Computed values

Pb3Ge5 (Pmm2, orthorhombic), lattice parameters set to Sn3Ge5 values by DFT-r2SCAN → density of states within about 0.2 eV of the Fermi energy 0.121 states/eV per atom
SrPbHfTiO6 (I-4, tetragonal), (100)-plane biaxial strain: -1% by DFT-PBEsol (remark: doubtful) → CBM effective mass 0.81 mₑ
Hf3TaNb2C6 (P-3m1), -1.2% biaxial strain in the (11-20) plane by DFT-PBE → strain along the (11-20) plane normal 0.642 %
Ag3NiAl4 (R3, rhombohedral), lattice parameters set to Pt3NiAl4 values by r2SCAN+rVV10 → density of states within about 0.2 eV of the Fermi energy 0.198 states/eV per atom
ZnTiO3 (R-3c, rhombohedral) by PBE0 → theoretical electronic band gap 4.78 eV [experiment: ZnTiO3 (R-3): band gap = 3.06 eV]
Ti5RuAlC3 (R3m, rhombohedral), +2% uniaxial strain parallel to [0001] by DFT (LDA) → average lateral strain -0.425 %
CdZnPt2F12 (P-1), -3% biaxial strain in the (001) plane by HSE06@PBE → theoretical direct gap Eg,dir 4.104 eV
LuSiGeNbO8 (I-4m2), at 4 GPa by rVV10 → theoretical direct gap Eg,dir 3.063 eV
CdZrCSe (P3m1, trigonal) by DFT-PBEsol (remark: doubtful) → hole eff. mass (directional harmonic avg.) 0.721 mₑ
Au2InSnSb2 (R3m, rhombohedral), -0.75% uniaxial strain parallel to [0001] by DFT-PBE → a-axis length 4.927 Å, unit-cell edge length c 22.49 Å, mass per unit volume 9.180 g/cm^3, average nearest-neighbour interatomic distance 2.876 Å, minimum distance from Sn to its nearest neighbors 2.856 Å, longest Sn–X distance (X = first-shell neighbor) 3.453 Å
MnVO4 (Cmcm, orthorhombic), -1.5% uniaxial strain parallel to [100] by DFT (LDA) → longest Mn–X distance (X = first-shell neighbor) 1.903 Å, average lateral strain 0.664 %
SnSiO4 (F-43m, cubic) by mBJ → CBM effective mass 0.56 mₑ